Simulation summary

amorphous InGaZnO4 (cooled at 270 K/ps), H atom (neighbours Ga at 1.57 Å (which has 3 O); nearest O at 2.37 and 2.68 Å) at interstitial H (charge -1; as H on metal; nearest metals Ga at 1.6 Å, Ga at 2.3 Å, In at 2.5 Å, Ga at 3.0 Å and Ga at 3.2 Å) by r2SCAN (remark: such values missed their lab check, which had only other elements; a learned potential made the glass; usually not the lowest form at this charge) -> quadrupole coupling C_Q of ²H 0.074 MHz, field-gradient asymmetry η 0.16